Calculated properties

1. At2Cd (space group No. 166), isolated sheet, 2 layers: r²SCAN+rVV10 calculated minimum direct energy gap 2.176 eV